Calculated properties

formula & space group & case & method & remark & result & measured \\
\hline
CoPt$_2$Ni (11-20) & R-3m, rhombohedral & 6.7 Å film & GGA-PBEsol & - & work function Φ 4.91 eV & - \\
PbZrO$_3$ & P2$_1$/c, monoclinic & - & N12 & - & calculated largest energy gap near the Fermi level 3.065 eV; calculated electronic gap between occupied and empty levels 3.065 eV & - \\
Hf$_2$WSi$_2$ & P4/mbm, tetragonal & - & r²SCAN & - & mean atomic volume 16.5 Å^3/atom & - \\
ScTiIr (10-10) & P-62m, hexagonal & 3.8 Å film & r2SCAN+SOC & - & work function Φ 2.97 eV & - \\
Ti$_5$Nb$_5$Mo$_2$ & C2/m, monoclinic & Ti$_{Nb}^{0}$ defect (next to 4 Nb and 10 Ti), 36-atom cell, from the pure elements & OFR2 & doubtful: it includes the strain energy of another functional's geometry & formation enthalpy 0.12 eV & - \\
In$_6$P$_5$Sb & P3m1, trigonal & V$_{In}^{0}$ defect (site 4 of 6), 36-atom cell & GGA-PBEsol & doubtful: the moment doesn't fit the electron count, so bands are partly filled on this k-mesh & total spin moment m$_s$ of the cell 1.667 μB; highest spin moment of any atom 0.172 μB & - \\
PdNiSb$_4$ & P2$_1$/c, monoclinic & - & r²SCAN & - & mean atomic volume 21.8 Å^3/atom & - \\
PtAg$_2$Cu$_3$ & Pmmm, orthorhombic & - & r²SCAN & - & cell parameter a 2.739 angstrom; b lattice parameter 3.768 angstrom; lattice constant c 8.223 angstrom; ρ 11.77 g/cm^3; mean nearest-neighbour distance 2.562 angstrom; smallest interatomic separation 2.438 angstrom & - \\
chalcopyrite CuGaS$_2$ & - & Au$_{Ga}$ defect, 1 in 8 & mBEEF & doubtful: the moment doesn't fit the electron count, so bands are partly filled on this k-mesh & calculated largest energy gap near the Fermi level 1.150 eV; calculated electronic gap between occupied and empty levels 0.000 eV & undoped CuGaS2 (chalcopyrite, I-42d): band gap 2.49 eV (direct) \\
La$_3$Rh$_2$In$_2$Ga & Amm2, orthorhombic & - & vdW-DF3-opt1 & - & formation energy per atom -0.66 eV per atom & - \\
Mg$_2$Rh$_3$Si & Cmmm, orthorhombic & - & r²SCAN & - & formation energy per atom -0.77 eV per atom & - \\
ilmenite-type LiNbO$_3$ & - & S$_{O}$ defect, 1 in 24 & GGA-PBEsol & - & substitutional energy 3.49 eV & - \\
Rh$_3$Ga$_2$Al$_2$ & R-3m, rhombohedral & Pb$_{Al}$ defect, 1 in 8 & HSE12s+SOC & - & density of states N(E) averaged over approximately E$_F$ ± 0.4 eV 0.342 states/eV per atom & - \\
ordered Sc$_{0.5}$In$_{0.5}$N & C2/c, monoclinic & N$_{i}^{0}$ defect, 32-atom cell, from the pure elements & MACE-MPA-0 (machine-learned potential) & - & formation enthalpy 2.85 eV & - \\
Au3Ag12Cu & P4/mmm & Pb substituting for Ag (site 1 of 5), 1 in 24 & GAM & - & substitutional energy 0.33 eV & - \\
FeAl$_6$ & Cmcm, orthorhombic & Sn$_{Al}$ defect (site 1 of 3), 1 in 24 & HSE06 & - & substitutional energy 1.18 eV & - \\
Sr$_3$HfNb$_2$O$_9$ & P4/mmm, tetragonal & V$_{Sr}^{0}$ defect (site 2 of 2), 30-atom cell, from the pure elements & PET-OMAD-S (machine-learned potential) & - & formation enthalpy 2.48 eV & - \\
BaScIrO$_6$ & P312, trigonal & Sc$_{i}^{0}$ defect, 27-atom cell & r²SCAN & - & density of states N(E) averaged over approximately E$_F$ ± 0.4 eV 0.098 states/eV per atom; spin polarisation near the Fermi level 12.68 %; total spin moment m$_s$ of the cell 9 μB; highest spin moment of any atom 1.372 μB & - \\
CeC$_3$O$_6$H$_3$ & R3m, rhombohedral & V$_{C}^{0}$ defect, 26-atom cell, from the pure elements & GGA-PBEsol & - & formation enthalpy 0.80 eV & - \\
GeSc$_2$Te$_4$ (100) & I-4m2, tetragonal & 14.6 Å film & HSE06 & - & electron affinity χ 3.97 eV & - \\
BaLaNO (11-20) & R3m, rhombohedral & 7.5 Å film & vdW-DF & doubtful: it includes the strain energy of another functional's geometry & surface energy γ 0.98 J m⁻² & - \\
TiOsRuSi & F-43m, cubic & - & LDA & - & bulk modulus 295 GPa & - \\
Y$_3$IrRhPtZn$_3$ & P3, trigonal & V$_{Y}^{0}$ defect, 27-atom cell, from the pure elements & r²SCAN & - & formation enthalpy 3.78 eV & - \\
Ca$_3$Zn & Pnma, orthorhombic & - & GGA-PBEsol & - & formation energy per atom -0.10 eV per atom & - \\